With scalar-relativistic LDA, we obtain for a neutral Ba atom interacting with a second neutral Ba atom in vacuum (head-on impact, CM-frame energies, lowest electronic state obtained) (remark: not checked against measurements) a minimum interatomic separation R_min in a collision at 1000 eV of 0.751 Å and a minimum interatomic separation R_min in a collision at 3000 eV of 0.538 Å.
Calculations on a C atom (bonded to 2 H, N and C; one of 3 alike) of intact adsorbed Hf(NEtMe)4 on clean m-HfO₂(1̄11) (surface concentration Γ = 0.76 nm⁻²) with PBEsol ΔSCF on r2SCAN+rVV10 geometries (remark: not checked against measurements) yield a XPS chemical shift of C 1s vs. C bonded to 2 H, N and C in Hf(NEtMe)4(g) of -0.30 eV.
Calculations on gaseous Cu(PH3)⁺ (singlet, cation of: (phosphine)copper) with ωB97X-D3(BJ) yield an internuclear separation R(Cu–P) of 2.224 Å.
Calculations on the reaction O-H* + SiH4 → O-SiH3* + H2 on methylated a-SiO₂ (SiOCH model) with 2.8 Si-CH₃ and 1.4 OH per nm² (1.45 nm² slab cell, gas phase at 10 Pa) with transition-state theory on r2SCAN+rVV10 (remark: this method missed its lab check on sticking probabilities; one patch of a glass that a learned potential made; the slab may have a lower form) yield an Arrhenius activation energy Ea with the adsorbed state as initial state, T = 250 °C of 1.50 eV, a log10 A (s⁻¹), reaction from the adsorbed state, 250 °C of 11.4, a log10 of the rate constant from the adsorbed state in s⁻¹ at 250 °C of -3.1, a log10 of the backward rate constant (s⁻¹) at 250 °C of -12.6 and a log10 of the reactive uptake coefficient at 250 °C of -15.3.
Calculations on the etch step Br2(g) → Br (near the surface, with no covalent bond to it) + Br (on its neighbour Si), with none of the surface's bonds parted, where Br isn't free, but shares its unpaired electron with Br, 2.9 Å away (the first reaction of Br2 near the Si-Si back bond of (*Si)2(*SiBr)SiBr) on (2×1)-reconstructed Si(100) carrying one Br on every dimer atom (1.18 nm^2 surface supercell) with r2SCAN+rVV10 yield a ZPE correction to the adsorption energy before reaction of 0.01 eV.
Calculations on a foreign Al atom on the (111) crystal face of Cu (space group Fm3̄m, no. 225) (unreconstructed vicinal (557) surface, A-type steps, terrace width 12.4 Å, one Al per 7.6 Å of step length, relative to Al substituting for a surface Cu atom at the terrace center) with RPBE on rescaled PBEsol geometries (remark: not checked against measurements) yield a site energy for substitution of a step-edge Cu atom of 0.14 eV, a site energy for substitution of a top-layer Cu atom at the foot of the step of 0.02 eV, a site energy as a step-attached adatom (extra Cu atom referenced to the bulk) of 0.49 eV and an energy of the terrace adatom site, with the extra Cu atom at its bulk chemical potential of 1.23 eV.
With PBEsol + defect scattering theory, we obtain for off-center substitutional Cl at the Ru site in Ru₂Al₃ (space group I4/mmm, no. 139) (remark: not checked against measurements) an orientationally averaged specific residual resistivity (dilute limit) of 58.6 μΩ cm per at.%.
Calculations on a Sn_Al center in CuAl₂ (space group I4/mcm, no. 140) with PBEsol + defect scattering theory (remark: not checked against measurements) yield an orientationally averaged specific residual resistivity (dilute limit) of 0.812 μΩ cm per at.%.